Calculated properties

formula; space group; case; functional; remark; result
Ti4Ir2Co(0001) slab; R-3m, no. 166; film 13.8 angstroms in thickness; vdW-DF2; doubtful: it includes the strain energy of another functional's geometry; surface energy σ 1.36 J m-2
Hf5TiRh4; P4/mmm; -; PET-OMat-S (machine-learned potential); -; "Hill-averaged shear modulus GH 29.93 GPa; modulus of elasticity (Hill average) 84.34 GPa; stiffness matrix element C11 182.3 GPa; stiffness matrix element C12 174.3 GPa; stiffness matrix element C13 118.8 GPa; stiffness matrix element C33 206.6 GPa"
Sc2Te3(0001) slab; R-3c, no. 167; film 9.9 angstroms in thickness; SCAN+rVV10; -; calculated energy gap 0.86 eV
CrCo5Al4(110) slab; P4/mmm, no. 123; film 8.0 angstroms in thickness; r2SCAN meta-GGA; doubtful: it includes the strain energy of another functional's geometry; surface energy σ 2.52 J m-2
Ba2Cu4Zn5; C2/m, no. 12; -; M11-L; -; average DOS within approximately ±0.4 eV of the Fermi level 0.447 states/eV per atom
SrMoNiP2(100) slab; I-4m2, no. 119; film 7.8 angstroms in thickness; TM; -; average DOS within approximately ±0.2 eV of the Fermi level 0.532 states/eV per atom
Fe5Ag2Pt2Ni; Pmm2, no. 25; -; PET-OMat-S (machine-learned potential); doubtful: the cell and its end members may not have kept one structure; formation energy referenced to the Pmmm phases of Fe5Pt4Ni and Fe5Ag4Ni -13.7 meV per atom
Bi2Sb2S3Te3; -; neutral vacancy on the sulfur sublattice (next to 1 Bi and 2 Sb) in a sheet, supercell of 20 atoms; DFT-LDA; -; ionization potential 5.04 eV
stannite Cu2CoSnSe4; -; -; r²SCAN+rVV10; -; calculated energy separation between the highest filled and lowest empty states 0.192 eV
CaRuRhAs2; I-4m2, no. 119; -; MS-B86bl; doubtful: it includes the strain energy of another functional's geometry; formation energy -0.75 eV/atom
2H-CuAlO2; P63/mmc; -; PBEsol+DMFT; -; "maximum long-time d-shell magnetic moment in the paramagnetic phase 0.005 μB; largest unscreened (instantaneous) d-shell local moment 0.365 μB"
YLuS3; Cmcm; (110) surface, 10.7 Å film; r²SCAN+rVV10; -; ionization potential 5.53 eV